First-principles data

compound, space group, case, functional, remark, result, measured
HfPd9Sn2, No. 123, "As atom occupying a Sn lattice site, 1 in 4", DFT-PBEsol, -, density of states within about 0.4 eV of the Fermi level 0.321 states/eV per atom, -
UCoGe, No. 62, "(010) surface plane, 4.3 Å film", rVV10, -, density of states within about 0.2 eV of the Fermi level 1.278 states/eV per atom; spin polarisation near the Fermi level 33.34 %; largest spin moment on one atom 0.513 μB, -
NbRuNiAl, F-43m, "(110) surface, 8.6 Å film", hybrid DFT (HSE06), -, work function 4.4 eV, -
LiSrBO3, No. 14, "Ge atom occupying a B lattice site, 1 in 4", hybrid DFT (HSE06), -, theoretical widest gap near the Fermi level 2.573 eV; theoretical gap between filled and empty levels 2.071 eV; net spin moment of the cell 1 μB; largest spin moment on one atom 0.133 μB, "LiSrBO3 (P21/c): optical gap = 5.81 eV (powder, Gd-doped phosphor study, sol-gel, diffuse reflectance)"
InGa2P3, No. 5, "(100) surface plane, 5.9 Å film", DFT (r2SCAN), -, ionization energy 5.4 eV, -
TiRu5Al4, No. 123, "neutral vacancy on the Al sublattice (site 2 of 2), 40-atom cell, from the pure elements", PET-OMat-S (machine-learned potential), -, formation energy 4.2 eV, -
HfPt3S2Se6, Cm, "neutral Hf interstitial, 24-atom cell, from the pure elements", r2SCAN+D3(BJ)-ATM, doubtful: it includes the strain energy of another functional's geometry, formation energy -1.7 eV, -
Mg2Ge2SeS2Te3, No. 8, -, DFT (r2SCAN), -, mean distance from Se to its 3 nearest neighbours 2.666 Å; mean distance from S to its 3 nearest neighbours 2.509 Å, -
Rb2TaCl6, No. 225, "(111) surface plane, 5.7 Å film", DFT (r2SCAN), -, mean distance to the nearest neighbour 2.631 Å; distance between the film's outermost nuclei 2.782 Å; shortest distance between two atoms 2.412 Å, -
NiGa5, No. 140, -, DFT (r2SCAN), doubtful, density of states within about 0.4 eV of the Fermi level 0.233 states/eV per atom, -
Fe2PtB2, No. 127, -, DFT (LDA), -, theoretical band gap 0.0 eV, -
In3Ga2P5, No. 119, "(100) surface plane, 4.0 Å film", hybrid DFT (HSE06), -, electron affinity 3.5 eV, -
TiV5, No. 65, "(100) surface plane, 8.6 Å film", rVV10, -, theoretical band gap 0.0 eV, -
BaPb3Ca4Te8, No. 139, -, WC, doubtful: it includes the strain energy of another functional's geometry, energy of mixing from BaCaTe2 and PbCaTe2 in the P4/mmm structure 5.731 meV/atom, -
Pd5Sn, R32, "neutral H interstitial, 24-atom cell", DFT (r2SCAN), -, density of states within about 0.4 eV of the Fermi level 0.608 states/eV per atom, -
ZrTiI5Br, No. 8, -, PBEsol+SOC, doubtful: it includes the strain energy of another functional's geometry, energy of mixing from Zr2I5Br and Ti2I5Br in the Amm2 structure -6.277 meV/atom, -
RuRh2Co, No. 166, -, MACE-MPA-0 (machine-learned potential), -, elastic constant C44 126.5 GPa; Poisson's ratio (Hill average) 0.273; longitudinal speed of sound in a polycrystal 6.430 km/s; transverse speed of sound in a polycrystal 3.592 km/s; elastic Debye temperature 499.7 K, -
Mg2Hf2Pt3, No. 160, "Pb atom occupying a Mg lattice site (13-fold site), 1 in 8", DFT (r2SCAN), -, density of states within about 0.4 eV of the Fermi level 0.375 states/eV per atom, -
Co3Si, P63/mmc, "Cd substituting for Co, 1 in 18", DFT (r2SCAN), -, substitution energy 2.4 eV, -
Ti2MoGe2Si4, C222, -, DFT-PBEsol, -, volume 14 Å³/atom, -
RuSi7Ge8, No. 115, far pair, MACE-MPA-0 (machine-learned potential), -, interaction energy of the pair (negative for attraction) -0.059 eV, -
CsCu2Cl2I, No. 11, -, hybrid DFT (HSE06), -, theoretical band gap 3.5 eV, -
Zr3Pd2Al, No. 123, "Y atom occupying a Zr lattice site (next to 4 Al, 4 Pd and 4 Zr), 1 in 12", DFT-PBEsol, -, substitution energy 0.3 eV, -
Ga3B4P7, No. 119, -, hybrid DFT (HSE06), -, theoretical widest gap near the Fermi level 1.092 eV; theoretical gap between filled and empty levels 1.092 eV, -